Q: What does DFT (r2SCAN) give for F_O–F_i in monoclinic hafnium oxide (in its lowest form at each charge) (remark: the supercell may bias an open shell's anisotropy; not checked against measurements)?
A: The change in formation energy per unit tensile biaxial strain in the (001) plane for charge state -1 with the Fermi level at the valence band maximum is -21 meV/% and the formation energy change per unit tensile strain under [100] uniaxial stress, q = -1, EF at the valence band maximum is -31 meV/%.